Al(N(CH3)2)3 adsorbed on Al/Sc-terminated Al3Sc(111) precovered with 2.5 (Cp) per nm², 2.03 nm² surface supercell; rev-vdW-DF2 (remark: the surface itself rearranges); shortest bond from adsorbate Al to surface Al: 2.79 Å; shortest bond from adsorbate Al to surface Sc: 2.97 Å; shortest bond from adsorbate N to surface Sc: 2.33 Å; shortest bond from adsorbate N to surface Al: 2.12 Å; longest Al-N bond length within the adsorbate: 1.94 Å; longest C-N bond length within the adsorbate: 1.48 Å
Al(CH3)2 adsorbed on Al-terminated γ-TiAl(110) precovered with 4.4 N(CH3)2 per nm², 1.37 nm² surface supercell; rev-vdW-DF2 (remark: the layer rearranges into a higher form than its reference, and a lower one may exist); shortest bond from adsorbate Al to surface Al: 2.73 Å; shortest bond from adsorbate Al to surface Ti: 3.01 Å; longest Al-C bond length within the adsorbate: 2.05 Å; longest C-H bond length within the adsorbate: 1.11 Å